{"formula": "bare Ru(0001) slab", "case": "benzaldehyde adsorbed, lateral cell area: 1.01 nm²", "xc": "r²SCAN+rVV10", "shortest distance from the molecule's C to the surface's Ru [angstrom]": 2.13, "shortest distance from the molecule's O to the surface's Ru [angstrom]": 2.17, "Δd_max(O–C)/d0 upon adsorption [%]": 12, "net Bader charge of the adsorbed molecule [e]": -0.91}